Formula  Symmetry  System  Theory  Remark  Result
4H-carborundum  No. 186  Al_C, 4H polytype, hexagonal (h) C site, charge -1, no free-carrier scattering, 1e20 defects/cm³  r2SCAN + T-matrix and Boltzmann transport  this method missed its lab check on dopants that give free carriers; the defect's scattering is probably a little low  average defect scattering rate of 2 THz phonons from the force-constant difference alone 0.27 ns⁻¹; average defect scattering rate of 3 THz phonons from the force-constant difference alone 1.4 ns⁻¹; average defect scattering rate of 4 THz phonons from the force-constant difference alone 5.1 ns⁻¹; average defect scattering rate of 6 THz phonons from the force-constant difference alone 70 ns⁻¹; average defect scattering rate of 8 THz phonons from the force-constant difference alone 210 ns⁻¹; average defect scattering rate of 12 THz phonons from the force-constant difference alone 130 ns⁻¹
pristine p(2×2)-reconstructed Si(100) with buckled dimers  -  P atom (bonded to 3 H, and to Si of the surface) of intact adsorbed PH3, coverage 0.85 per nm²  HSE06 ΔSCF on r2SCAN+rVV10 geometries  its lab check passed, but had no case like this  binding energy E_b of the phosphorus 2p3/2 level with respect to the vacuum level of the surface without adsorbates (calibrated to one measured line) 137.02 eV